Computed values

Within r2SCAN+rVV10 shifted to the HSE06 gap, C10H15NO2S (P2_1) is found to have a photon energy at which the direct absorption coefficient reaches 1 μm⁻¹ of 4.30 eV, a calculated absorption onset energy minus bandgap of 0.01 eV, a photon energy at which the direct absorption coefficient reaches 10 μm⁻¹ of 4.69 eV, an optical absorption coefficient for vertical transitions at a wavelength of 589 nm of 0.00 per μm and a photovoltaic efficiency limit of a 0.5 μm film from direct optical transitions of 0.0 %. NaSr4F10 (C2/m) was studied in r2SCAN shifted to the HSE06 gap, where its photon energy at which the direct absorption coefficient reaches 1 μm⁻¹ equals 3.44 eV, its calculated absorption onset energy minus bandgap equals 0.00 eV, its photon energy at which the direct absorption coefficient reaches 10 μm⁻¹ equals 3.55 eV, its optical absorption coefficient for vertical transitions at a wavelength of 589 nm equals 0.00 per μm and its photovoltaic efficiency limit of a 0.5 μm film from direct optical transitions equals 1.5 %. SrLaO2At (P21/m) was studied in r2SCAN shifted to the HSE06 gap + spin-orbit coupling, where its photon energy at which the direct absorption coefficient reaches 1 μm⁻¹ equals 3.51 eV, its calculated absorption onset energy minus bandgap equals 0.08 eV, its photon energy at which the direct absorption coefficient reaches 10 μm⁻¹ equals 4.70 eV, its optical absorption coefficient for vertical transitions at a wavelength of 589 nm equals 0.00 per μm and its photovoltaic efficiency limit of a 0.5 μm film from direct optical transitions equals 1.2 %. C6H10GdN3O11P2 (C2/c) was studied in r2SCAN+rVV10 shifted to the HSE06 gap, where its photon energy at which the direct absorption coefficient reaches 1 μm⁻¹ equals 4.99 eV, its calculated absorption onset energy minus bandgap equals 0.08 eV, its photon energy at which the direct absorption coefficient reaches 10 μm⁻¹ equals 6.12 eV, its optical absorption coefficient for vertical transitions at a wavelength of 589 nm equals 0.00 per μm and its photovoltaic efficiency limit of a 0.5 μm film from direct optical transitions equals 0.0 %. Within r2SCAN shifted to the HSE06 gap, palladium(II) metaarsenate (Pmna) is found to have a photon energy at which the direct absorption coefficient reaches 1 μm⁻¹ of 3.94 eV, a calculated absorption onset energy minus bandgap of 0.22 eV, a photon energy at which the direct absorption coefficient reaches 10 μm⁻¹ of 5.65 eV, an optical absorption coefficient for vertical transitions at a wavelength of 589 nm of 0.00 per μm and a photovoltaic efficiency limit of a 0.5 μm film from direct optical transitions of 0.1 %. Within r2SCAN shifted to the HSE06 gap, barium tellurate (I4_1/a) is found to have a photon energy at which the direct absorption coefficient reaches 1 μm⁻¹ of 4.67 eV, a calculated absorption onset energy minus bandgap of 0.05 eV, a photon energy at which the direct absorption coefficient reaches 10 μm⁻¹ of 5.15 eV, an optical absorption coefficient for vertical transitions at a wavelength of 589 nm of 0.00 per μm and a photovoltaic efficiency limit of a 0.5 μm film from direct optical transitions of 0.0 %. Within r2SCAN+rVV10 shifted to the HSE06 gap, CsK2BS3 (Pmmn) is found to have a photon energy at which the direct absorption coefficient reaches 1 μm⁻¹ of 4.18 eV, a calculated absorption onset energy minus bandgap of 0.64 eV, a photon energy at which the direct absorption coefficient reaches 10 μm⁻¹ of 4.75 eV, an optical absorption coefficient for vertical transitions at a wavelength of 589 nm of 0.00 per μm and a photovoltaic efficiency limit of a 0.5 μm film from direct optical transitions of 0.0 %. CaGaIO6 (P-31c) was studied in r2SCAN shifted to the HSE06 gap, where its photon energy at which the direct absorption coefficient reaches 1 μm⁻¹ equals 5.09 eV, its calculated absorption onset energy minus bandgap equals 0.37 eV, its photon energy at which the direct absorption coefficient reaches 10 μm⁻¹ equals 5.66 eV, its optical absorption coefficient for vertical transitions at a wavelength of 589 nm equals 0.00 per μm and its photovoltaic efficiency limit of a 0.5 μm film from direct optical transitions equals 0.0 %.